| compound | case | functional | remark | result |
|---|---|---|---|---|
| amorphous-phase SiO2, θ(F) = 4.1 nm⁻² | etch step (*O)SiF3 + Cl2(g) → *OCl + SiClF3(g) (Cl2 breaking the last Si-O back bond; once the site has reacted with 2 HF), site with one Si atom initially bonded to three F (1.56, 1.57, 1.57 Å) and one O (1.60 Å), 1.45 nm² surface cell | rev-vdW-DF2//r²SCAN+rVV10 | r2SCAN+rVV10 missed its lab check on barriers; a lower path may exist; one patch of a glass that a learned potential made; one site of one small amorphous model; the surface is metastable, as it has a lower form | intrinsic activation energy (relative to the adsorbed reactant) 2.79 eV; transition-state energy relative to the separated reactants 2.62 eV; reverse barrier height referenced to the adsorbed products 1.18 eV; overall activation barrier including product desorption (maximum energy increase from any state to a subsequent one) 2.79 eV |
| (111) surface of germanium with every outermost atom terminated by a single hydrogen atom | etch step (*Ge)GeH2(OH) + H2O(g) → *GeH + GeH2(OH)2(g) (H2O breaking the last Ge-Ge back bond), A_cell = 1.25 nm² | rev-vdW-DF2//r²SCAN+rVV10 | r2SCAN+rVV10 missed its lab check on barriers | energy barrier from the adsorbed reactants to the transition state 1.41 eV; transition-state energy relative to the separated reactants 1.10 eV; reverse activation barrier with respect to the adsorbed final state 0.95 eV |